First-principles data

* B12 Y1 [Fm-3m]: PBEsol formation energy -0.26 eV/atom